Computed values

When magnesium replacing zinc (Mg(Zn)) (next to 4 Au, 4 Ir and 6 Zn) in Ir2AuZn3 [P4/mmm] (substitution level 1/12) is calculated with r²SCAN+SOC (remark: doubtful: it includes the strain energy of another functional's geometry), the substitution energy E_sub is -0.5 eV.
When magnesium replacing aluminum (Mg(Al)) (site 2 of 2) in Ga2AlN3 [Pm] (substitution level 1/8) is calculated with r²SCAN+rVV10, the substitution energy E_sub is 3.3 eV.
We ran rVV10 on B substituting for Se (site 2 of 2) in ε-InSe [P-6m2] (1 in 16) and found that its substitution energy E_sub is 4.3 eV.
We ran optB86b-vdW on tantalum replacing yttrium (Ta(Y)) in Mg2Y [I41/amd] (substitution level 1/8) (remark: doubtful: it includes the strain energy of another functional's geometry) and found that its substitution energy E_sub is 1.8 eV.